First-principles data

## P6422 TaSi2(10-10) on Fm-3m CdF2(110)
r²SCAN+rVV10 results
minimum interfacial distance: 2.07 Å
potential step due to the interface dipole: -0.203 eV

## LuBO$_{3}$ (P6$_{3}$/m)
r2SCAN results
net spin moment: 0.00 μB per atom